Computed values

HgSn2Se3 in R3m by r2SCAN+rVV10 => magnetization M 0.00 μ_B/atom
NbTi₃N₄ in P3m1, #156 by r2SCAN => magnetization M 0.00 μ_B/atom
NbTi₃Zr₂CsO₁₃ in P2₁/m, #11 by HSE06 => magnetization M 0.00 μ_B/atom
Sc₃AsSeS in P3m1, #156 by r2SCAN+rVV10 => magnetization M 0.00 μ_B/atom
Cd₂Li in Immm, #71 by r2SCAN => magnetization M 0.00 μ_B/atom
AlMgLiF₆ in P4₂nm, #102 by r2SCAN => magnetization M 0.00 μ_B/atom
ZrHfO₃S in P2₁/c, #14 by r2SCAN => magnetization M 0.00 μ_B/atom
TaRbS₂ in P6₃/mmc, #194 by r2SCAN => magnetization M 0.00 μ_B/atom
Th₄Ga₃Pd₁₁La₂O₁₀ in Cmce, #64 by r2SCAN => magnetization M 0.00 μ_B/atom
Sc₃LuLi₄C₂O₄ in C2/m, #12 by r2SCAN => magnetization M 0.00 μ_B/atom
GaInTeO₆ in P321, #150 by HSE06 => magnetization M 0.00 μ_B/atom
MnSnGeO6 in Pna21 by r2SCAN+U => magnetization M 0.00 μ_B/atom
Pt₅Si₃ in Amm2, #38 by PBEsol => magnetization M 0.00 μ_B/atom
Ag₂TeS in Cmc2₁, #36 by r2SCAN+rVV10 => magnetization M 0.00 μ_B/atom
mullite-type Fe₄Bi₂O₉ by r2SCAN+U => magnetization M 0.00 μ_B/atom
CdPrRbS₃ in P6₃mc, #186 by r2SCAN (remark: 4f moments left out) => magnetization M 0.00 μ_B/atom
ZrBa₂PoO₆ in Fm3̄m, #225 by r2SCAN => magnetization M 0.00 μ_B/atom
HfY₂N₃ in Immm, #71 by r2SCAN => magnetization M 0.00 μ_B/atom
SnONH in P2₁/m, #11 by HSE06+D3 => magnetization M 0.00 μ_B/atom
Sc₆LuSe₈ in P6₃mc, #186 by r2SCAN => magnetization M 0.00 μ_B/atom
NaKCl₂ in R3̄m, #166 by r2SCAN+rVV10 => magnetization M 0.00 μ_B/atom
Tl₄Si₂Te₅Se in P2₁, #4 by r2SCAN+rVV10 => magnetization M 0.00 μ_B/atom
Bi₂GeTeO₈ in P1̄, #2 by r2SCAN+rVV10 => magnetization M 0.00 μ_B/atom
B1 LiF by r2SCAN => magnetization M 0.00 μ_B/atom